{"formula": "Re-doped InGaZnO4 (R3m, 11.1% of In sites substituted, 1.4×10²¹ cm⁻³)", "case": "crystal with Ga and Zn in separate layers, periodic array of neutral dopants, at the undoped r2SCAN lattice, no spin-orbit coupling", "xc": "HSE06 on r²SCAN geometries", "remark": "not checked against measurements", "E_F relative to the CB edge (undoped host, rigid bands, equal number of added electrons) [eV]": 1.329, "DOS at the Fermi level in the rigid-band approximation (undoped host, same electron density) [per eV per cm³]": 2e+21}
{"formula": "ZnO (P63mc) with I on 1.39% of the O sites (5.9×10²⁰ cm⁻³)", "case": "periodic array of neutral dopants, at the undoped r2SCAN lattice, no spin-orbit coupling", "xc": "TASK on r²SCAN geometries", "remark": "not checked against measurements", "height of the Fermi level above the conduction band bottom [eV]": 0.791}